Simulation summary

crystal	space group	system	experiment	theory	remark	result
Ag3TiF7	R3m	+2% [11-20] uniaxial strain	-	DFT-r2SCAN	-	lattice constant c 9.669 Å; ρ_calc 5.729 g/cm^3; average nearest-neighbor distance 2.056 Å; distance from fluorine to the closest atom in its first coordination shell 1.914 Å; longest center-to-vertex distance in the F coordination polyhedron 1.979 Å; mean transverse normal strain -0.703 %
SbAlB2P4	Pm	using the GaAlB2P4 cell parameters	-	DFT-r2SCAN	-	calculated band gap 0.0 eV
Li2AuCuTe2	P-6m2	-	-	DFT-PBEsol	-	c33 32.07 GPa; c44 2.97 GPa; Poisson's ratio (Voigt–Reuss–Hill average) 0.415
Nb4CuAg	P4mm	-	-	vdW-DF3-opt1	-	electronic density of states near the Fermi level (within about 0.4 eV) 0.826 states/eV per atom
BaPt2Cu3	P6/mmm	-	-	DFT-PBEsol	-	c33 234.1 GPa; c44 60.41 GPa; direction-averaged ωp 4.577 eV; intraband plasma energy for polarisation parallel to the basal plane 4.131 eV; ħω_p,c 5.359 eV; mean ρ0 × λ over crystal directions 17.04 10⁻¹⁶ Ω m²
TaV2Si6	C222	-	-	PET-OMat-S (machine-learned potential)	-	lowest ω_opt(Γ) (< 0 if imaginary) 137.2 cm-1
TlIn3H4O4	P1	-	-	r²SCAN+D3(BJ)	-	ρ_calc 5.600 g/cm^3; average nearest-neighbor distance 1.653 Å; a 3.449 Å; cell length b 5.945 Å; lattice constant c 9.410 Å; mean first-shell distance at the O site 2.172 Å
Ni2AuCu	P4/mmm	-	-	DFT-PBEsol	-	electronic density of states near the Fermi level (within about 0.2 eV) 1.120 states/eV per atom; ⟨vF⟩ 2.832 10⁵ m/s; near-EF spin polarization -53.05 %; GH 69.77 GPa; isotropic Young's modulus in the Voigt–Reuss–Hill (VRH) scheme 187.4 GPa; c11 254.9 GPa
CaAg2GeS4	I222	-	-	DFT-r2SCAN	-	direction-averaged hole mass mh (harmonic mean) 0.411 m0
In3GaAlP5	Cm	pressurized to 4 GPa	-	DFT-HSE06	-	mean atomic volume 22 Å3/atom
O3-sodium cobalt oxide	R-3m	-	-	DFT-PBEsol	-	conduction-band effective mass 1.06 m0
antifluorite potassium sulfide	-	+3% [111] uniaxial strain	-	PET-OMAD-S (machine-learned potential)	-	lattice thermal conductivity at 300 K, averaged over x, y and z 2.877 W/(m·K); κph(300 K) perpendicular to the c axis 2.985 W/(m·K); lattice thermal conductivity in the c direction at 300 K 2.663 W/(m·K); directionally averaged lattice thermal conductivity at 300 K without isotope scattering 2.895 W/(m·K)
SnSi3O8	C2/m	-	-	DFT-PBEsol	-	calculated band gap 3.3 eV
InTiF5	Imm2	-	-	DFT-r2SCAN	-	direction-averaged hole mass mh (harmonic mean) 0.920 m0
La2Ni2I	P-6m2	-	-	HISS	-	calculated band gap 0.0 eV
CaAg2S2	P-3m1	-	-	M08-SO	-	calculated band gap 3.8 eV
HfVO4	I41md	-	-	SevenNet-0 (machine-learned potential)	-	highest Γ-point phonon frequency of the simulation cell 735.9 cm-1
TaMo5Ir2	P-4m2	-	-	DFT-PBEsol	-	electronic density of states near the Fermi level (within about 0.2 eV) 1.093 states/eV per atom; GH 120.7 GPa; isotropic Young's modulus in the Voigt–Reuss–Hill (VRH) scheme 318.7 GPa; c11 544.7 GPa; c12 177.5 GPa; c13 173.4 GPa
Y3CuNi2	P4/mmm	-	-	MACE-MPA-0 (machine-learned potential)	-	c44 23.95 GPa; Poisson's ratio (Voigt–Reuss–Hill average) 0.328; polycrystalline longitudinal sound velocity 4.303 km s⁻¹; isotropic aggregate VS 2.178 km s⁻¹; Debye temperature from elastic wave velocities 267.2 K
Rb3Ag2I5	Immm	-	-	r²SCAN+D3(BJ)-ATM	-	conduction-band effective mass 0.31 m0
Sn2Cd3S2Te3	C2/m	using the Sn2Ge3S2Te3 cell parameters	-	DFT-PBEsol	-	average nearest-neighbor distance 2.852 Å; mean first-shell distance at the Cd site 2.913 Å
Y2PdN2	I4/mmm	-	-	DFT-HSE06	doubtful: it includes the strain energy of another functional's geometry	ΔHf -1.5 eV per atom
calcium tungstate (CaWO4)	I41/a	+2% axial strain along [001] at fixed cross-section	unstrained CaWO4 (I41/a): electronic permittivity = 3.4 (in the basal plane); unstrained CaWO4 (scheelite, I41/a): refractive index = 1.918 (at 589 nm), size of the birefringence = 0.016 (at 589 nm, natural)	r²SCAN+D3(BJ)	-	average electronic part of the relative permittivity 3.550; directionally averaged long-wavelength refractive index 1.884; Δn (ne − no) 0.012
ZrSeH2	R3m	-	-	TASK	doubtful	conduction-band effective mass 0.50 m0